Simulation summary

Compound & Symmetry & System & Theory & Remark & Result \\
\hline
Na2YSbO4 & P2/m & - & optB88-vdW & doubtful: it includes the strain energy of another functional's geometry & formation energy from the elements -2.31 eV/atom \\
monoclinic Mn$_2$Sr$_2$CP$_2$ & C2/m & - & r2SCAN & - & Mn-site bond distance averaged over the first neighbor shell 1.801 Å \\
rhombohedral ordered Mg$_{0.375}$Hg$_{0.625}$S & R3m & under 3 GPa & PET-OMAD-S (machine-learned potential) & - & average volume per atom 23.1 Å3/atom \\
2H-SnS$_2$ & P$\bar{3}$m1 & sheared by +1.2% between the [1$\bar{1}$00] and [11$\bar{2}$0] axes & HSE06+D3 & doubtful & harmonic mean of the directional hole effective masses 0.547 m0 \\